DFT results

According to HSE06, CSe2 in P63/mmc (at 4 GPa) has a calculated band-gap energy of 0.00 eV.
According to PBEsol, CsCuF6 in R-3 (+0.5% biaxial strain in the (10-10) plane) has a calculated band-gap energy of 0.68 eV.
According to HSE06, CaNi2Sb2O4Se2 in I4/mmm, tetragonal (+2.4% [110] uniaxial strain) has a calculated band-gap energy of 0.00 eV.
At the M11-L level, LaPt in P63/mmc shows a calculated band-gap energy of 0.00 eV. Measurements on LaPt (Cmcm) find a band gap of 0 eV (a metal, no gap).